{"formula": "Cl on O's site in amorphous In-Ga-Zn oxide (In:Ga:Zn = 1:3:6)", "case": "mean over sites", "xc": "r2SCAN meta-GGA", "remark": "a learned potential made the glass; not checked against measurements; some of the neutral vacancies are shallow in r2SCAN, and may ionise in a larger cell", "Fermi level, counted upwards from the conduction band minimum, at which the ion takes two electrons and parts into a neutral O vacancy and a distant ion (charge +1) [eV]": 0.49}
{"formula": "F_O defect in melt-quenched amorphous InGaZnO4 (quench rate: 3 K/ps)", "case": "in place of an O atom that had two Ga neighbors at 1.84 and 1.86 Å and one In neighbor at 2.20 Å", "xc": "HSE06 (relaxed in HSE06)", "remark": "a learned potential made the glass; not checked against measurements; one site in one model", "Fermi level, counted upwards from the conduction band minimum, at which the ion takes two electrons and parts into a neutral O vacancy and a distant ion (charge +1) [eV]": 0.44}
{"formula": "substitutional Cl on the O site in amorphous In-Ga-O (In:Ga = 1:1)", "case": "site: O, original bonds: O–Ga 1.85 Å, O–Ga 1.88 Å, O–Ga 2.04 Å", "xc": "HISS", "remark": "a learned potential made the glass; not checked against measurements; one site in one model", "Fermi level, counted upwards from the conduction band minimum, at which the ion takes two electrons and parts into a neutral O vacancy and a distant ion (charge +1) [eV]": 0.26}
{"formula": "one F atom replacing one O atom in amorphous In-Ga-Zn oxide (In:Ga:Zn atomic ratio 5:1:6)", "case": "4-fold O site, pre-defect Zn–O distances 1.91/1.93/1.94/1.98 Å", "xc": "r2SCAN meta-GGA", "remark": "a learned potential made the glass; not checked against measurements; one site in one model", "Fermi level, counted upwards from the conduction band minimum, at which the ion takes two electrons and parts into a neutral O vacancy and a distant ion (charge +1) [eV]": 0.73}
{"formula": "one F atom replacing one O atom in amorphous In-Ga-Zn oxide (In:Ga:Zn atomic ratio 3:2:1)", "case": "O site with bonds of 1.88 Å to Ga, 1.98 Å to Zn, and 2.36 and 2.58 Å to In before substitution", "xc": "r2SCAN meta-GGA", "remark": "a learned potential made the glass; not checked against measurements; one site in one model", "Fermi level, counted upwards from the conduction band minimum, at which the ion takes two electrons and parts into a neutral O vacancy and a distant ion (charge +1) [eV]": 1.03}
{"formula": "substitutional F on the O site in amorphous In-Ga-O (In:Ga = 1:5)", "case": "in place of an O atom that had two Ga neighbors at 1.87 and 1.94 Å and one In neighbor at 2.16 Å", "xc": "HISS", "remark": "a learned potential made the glass; not checked against measurements; one site in one model", "Fermi level, counted upwards from the conduction band minimum, at which the ion takes two electrons and parts into a neutral O vacancy and a distant ion (charge +1) [eV]": 0.07}
{"formula": "substitutional Cl on the O site in amorphous In-Zn-O (In:Zn = 1:3)", "case": "O site originally coordinated by three Zn at 1.97, 1.99 and 2.06 Å and one In at 2.22 Å", "xc": "r2SCAN meta-GGA", "remark": "a learned potential made the glass; not checked against measurements; one site in one model", "Fermi level, counted upwards from the conduction band minimum, at which the ion takes two electrons and parts into a neutral O vacancy and a distant ion (charge +1) [eV]": 1.14}